an O vacancy near the interface of amorphous SiO2 on amorphous InGaZnO4 (1.2 Å into the amorphous InGaZnO4 from interface 2, at a site bonded to 3 In) was studied in TASK (remark: one site in one model; a metastable level in HSE06; the glass itself may hold the carrier; an unsure charge correction; the same calculation in HSE06 missed its lab check), where its 0/-1 CTL referenced to the VBM of amorphous InGaZnO4 equals 2.33 eV.